CdZnS₂ (space group Pmc2₁, No. 26), aluminum substituting for zinc, defect formation energy minimized over growth conditions by r2SCAN with HSE06 band edges => formation energy E_f of the defect with charge +1 for a Fermi level at the top of the valence band -1.87 eV, formation energy E_f of the defect with charge 0 for a Fermi level at the top of the valence band 0.72 eV
Ca₂Zn₁₅Ga₂ (space group R3̄m, No. 166), dilute Zr impurity by r2SCAN (remark: it replaces Ca) => E_sol at the solubility limit 0.51 eV, solute misfit volume -12.0 Å³ per solute atom
(111̄)-oriented Ba₂LaNbO₆ surface (space group C2/m, No. 12), O termination above LaNbO₂, from the bulk band edges by r2SCAN => electron affinity 1.66 eV
ScPtZn (space group Cmcm, No. 63) by r2SCAN => average volume per atom 17.1 Å^3/atom
(101)-oriented SrFeCoGe₂ surface (space group I4̄m2, No. 119), a half layer of Sr termination above Fe and, on the other side, a half layer of Sr termination above Co by r2SCAN => mean surface excess energy per unit area 1.22 J m-2, average tensile surface stress (τ_11 + τ_22)/2 0.4 N/m
Cu10Sb3 (space group P63/m), neutral Cu vacancy, site 6h at 0.17 0.05 0.25, Cu-rich by r2SCAN => formation energy E_f -0.27 eV
(101)-oriented MgCdGe₂P₄ surface (space group I4̄, No. 82), a half layer of P termination above Cd, from the bulk band edges by HSE06 => electron affinity 3.07 eV
WMoS₄ (space group Cmm2, No. 35), rhenium substituting for tungsten by r2SCAN+rVV10 with HSE06 band edges (remark: further charges may be stable) => full width at half maximum of the emission band at room temperature for hole capture at charge -1 0.23 eV
(102)-oriented B₂S₃ surface (space group P2₁/c, No. 14), B₂S₃ termination above B₂S₃, from the bulk band edges by r2SCAN+rVV10 => electron affinity 4.21 eV
(010)-oriented CdZnSe₂ surface (space group Pmn2₁, No. 31), Zn termination above Se, from the bulk band edges by HSE06 => electron affinity 4.39 eV
Sr₃Ga₂P₄ (space group C2/c, No. 15), carbon substituting for phosphorus, frac. coords [0.16, 0.08, 0.58], Wyckoff symbol 8f by r2SCAN with HSE06 band edges => ZPL energy for electron capture by the 0 charge state 1.49 eV, reorganization energy for electron capture by the q = 0 defect 0.37 eV, mean phonon energy of the q → q − 1 electron-capture transition with q = 0 28 meV, S (Huang–Rhys, lower bound) for e⁻ capture at q = 0 13.6, classical activation energy for non-radiative electron capture by a centre of charge 0 0.83 eV, E_em (radiative e⁻ capture, initial charge 0) 1.12 eV
β-NaFeO2-type LiInSe₂, indium on the lithium site, defect formation energy minimized over growth conditions by r2SCAN+rVV10 with HSE06 band edges => formation energy E_f of the defect with charge +2 for a Fermi level at the top of the valence band -2.39 eV, formation energy E_f of the defect with charge 0 for a Fermi level at the top of the valence band 1.46 eV
wurtzite BeO (space group P6₃mc, No. 186), boron–vacancy complex (B_Be–v_O) by r2SCAN (remark: B_Be–v_O(-3) can rearrange into a lower defect; B_Be–v_O can rearrange into a lower defect) => E(1−/3−) - E_VBM 7.29 eV
(100)-oriented Ca₂Ir₃PdGa₄ surface (space group P4̄m2, No. 115), CaIr₂Ga₂ termination above CaIrPdGa₂ by r2SCAN => WF 4.08 eV
Zr₃Al₃C₅ (space group P6₃/mmc, No. 194), dilute Co impurity by r2SCAN (remark: it replaces Al; with a chemical potential of -0.5 eV for the replaced atom) => solution energy referenced to the solute's elemental chemical potential 1.36 eV
(110)-oriented B1 NaH surface, a half layer of NaH termination above NaH by r2SCAN => position of filled surface states above the valence band edge 0.13 eV, isotropic surface stress f (tensile positive) 0.2 N/m
GaAl₃P₄ (space group P4̄3m, No. 215), neutral missing aluminum atom, aluminum-rich environment by r2SCAN => unrelaxed E_form 5.46 eV, Δμ_tot 3 μ_B
(010)-oriented LaPdIn₄ surface (space group Cmcm, No. 63), In termination above La by r2SCAN => WF 3.88 eV
Zn₂VO(PO₄)₂ (space group I4cm, No. 108) by r2SCAN+U => total magnetic moment per atom 0.00 μB per atom
WMo2O8 (space group P-3m1), (0001) surface, ending in O over Mo by r2SCAN+rVV10 => WF 5.86 eV
K2MnS2 (space group Ibam), (010) surface, ending in K over S by r2SCAN+rVV10 => μ_loc (topmost Mn atoms) 4.03 μ_B
(110)-oriented YPd₃S₄ surface (space group Pm3̄n, No. 223), a half layer of PdS₂ termination above Pd by r2SCAN => surface energy per unit area 0.92 J m-2
K₃Ge(OH)S₃·H₂O (space group P1̄, No. 2), sulfur on the oxygen site, 2i position, fractional coordinates 0.4, 0.0, 0.29 by r2SCAN with HSE06 band edges (remark: further charges may be stable) => E(1+/0) - E_VBM 0.86 eV, donor ionization energy (1+/0) 3.42 eV
CsAs₂Se₃ (space group Pnma, No. 62), bromine substituting for selenium, 4c site at fractional coordinates (0.09, 0.25, 0.59), growth optimized for forming this defect by r2SCAN+rVV10 with HSE06 band edges => formation energy E_f of the defect with charge +1 for a Fermi level at the top of the valence band -0.06 eV, formation energy E_f of the defect with charge 0 for a Fermi level at the top of the valence band 1.10 eV, formation energy E_f of the defect with charge -1 for a Fermi level at the top of the valence band 2.40 eV
CeIr2Si2 (space group I4/mmm), (103) surface, ending in Ir over Si, pattern: 1 of 2 that end so by r2SCAN => WF 3.83 eV
(100)-oriented LaSi surface (space group Cmcm, No. 63), LaSi termination above LaSi by r2SCAN => perpendicular relaxation of the outermost lanthanum atoms away from the slab's central plane -0.11 Å, perpendicular relaxation of the outermost silicon atoms away from the slab's central plane -0.11 Å
(110)-oriented wurtzite-stannite Cu₂MnSiS₄ surface, MnS termination above CuS, from the bulk band edges by r2SCAN => electron affinity 3.56 eV
α-quartz GeO₂, diffusion of interstitial carbon, q = 0 by CCSD(T) embedded in RPA+ (remark: this method missed its lab check) => migration barrier along [0 0 1] 3.01 eV
ramanite-(Rb) (RbB₅O₆(OH)₄·2H₂O), (100) facet, H termination above O, O (out of O₂H), OH (out of O₂H), B, B and O by r2SCAN+rVV10 => theoretical energy gap at the surface 6.06 eV
cubic BaF₂ (space group Fm3̄m, No. 225), lithium in an interstitial position by HSE06 (remark: further charges may be stable) => E(1+/0) - E_VBM 7.81 eV, donor ionization energy (1+/0) 0.95 eV
beta-Si3N4 (space group P63/m), Y on Si's site by DD-RSH-CAM => ZPL energy for electron capture by the 0 charge state 5.53 eV, reorganization energy for electron capture by the q = 0 defect 2.38 eV, E_em (radiative e⁻ capture, initial charge 0) 3.15 eV, luminescence band width at room temperature for capture of an electron by the defect with charge 0 0.98 eV
Cr3PtN (space group P-4m2), (101) surface, ending in 2 Cr over CrPtN by r2SCAN => WF 4.07 eV